Computed values

When K₂VBr₂Cl₄ (space group No. 87) is calculated with r²SCAN+U+rVV10, the me* (DOS) is 2.0 m_e, the CB effective density of states at room temperature is 7.1e+19 per cm³, the CB1–CB2 separation within the CBM spin channel is 0.00 eV, the absolute energy difference between the majority- and minority-spin conduction band edges is 0.84 eV, the effective mass of a hole (m*h) is 3.2 m_e and the hole density-of-states effective mass is 2.0 m_e.
We ran DFT (r2SCAN) on Rb₃K₂NpO₆ (space group No. 12) and found that its me* (DOS) is 39 m_e, its CB effective density of states at room temperature is 6.1e+21 per cm³, its gap to the next-higher conduction band is 0.89 eV, its effective mass of a hole (m*h) is 5.9 m_e, its hole density-of-states effective mass is 12 m_e and its 300 K effective density of valence-band states NV is 1.1e+21 per cm³.
We ran r²SCAN+rVV10 on K₃SbBr₆ (space group No. 14) and found that its me* (DOS) is 2.3 m_e, its CB effective density of states at room temperature is 8.6e+19 per cm³, its gap to the next-higher conduction band is 0.00 eV, its effective mass of a hole (m*h) is 5.2 m_e, its hole density-of-states effective mass is 5.8 m_e and its 300 K effective density of valence-band states NV is 3.5e+20 per cm³.
When Rb2HgAcF8 (space group P-1) is calculated with DFT (r2SCAN), the me* (DOS) is 11 m_e, the CB effective density of states at room temperature is 8.7e+20 per cm³, the CB1–CB2 separation within the CBM spin channel is 3.86 eV, the absolute energy difference between the majority- and minority-spin conduction band edges is 3.68 eV, the effective mass of a hole (m*h) is 35 m_e and the hole density-of-states effective mass is 13 m_e.
When BaNb₂N₄ (space group No. 9) is calculated with DFT (r2SCAN), the me* (DOS) is 2.8 m_e, the CB effective density of states at room temperature is 1.2e+20 per cm³, the gap to the next-higher conduction band is 0.00 eV, the effective mass of a hole (m*h) is 3.6 m_e, the hole density-of-states effective mass is 3.7 m_e and the 300 K effective density of valence-band states NV is 1.8e+20 per cm³.
We ran r²SCAN+rVV10 on Ca₅PbSe₆ (space group No. 12) and found that its me* (DOS) is 0.87 m_e, its CB effective density of states at room temperature is 2.1e+19 per cm³, its gap to the next-higher conduction band is 0.56 eV, its effective mass of a hole (m*h) is 2.3 m_e, its hole density-of-states effective mass is 3.6 m_e and its 300 K effective density of valence-band states NV is 1.7e+20 per cm³.
When Cs₃DyF₆ (space group No. 12) is calculated with DFT (r2SCAN), the me* (DOS) is 0.50 m_e, the CB effective density of states at room temperature is 8.8e+18 per cm³, the gap to the next-higher conduction band is 1.41 eV, the effective mass of a hole (m*h) is 7.8 m_e, the hole density-of-states effective mass is 9.4 m_e and the 300 K effective density of valence-band states NV is 7.2e+20 per cm³.
We ran DFT (r2SCAN) on Pr₃BiO₆ (space group No. 148) and found that its me* (DOS) is 9.8 m_e, its CB effective density of states at room temperature is 7.6e+20 per cm³, its gap to the next-higher conduction band is 0.27 eV, its effective mass of a hole (m*h) is 2.8 m_e, its hole density-of-states effective mass is 5.6 m_e and its 300 K effective density of valence-band states NV is 3.3e+20 per cm³.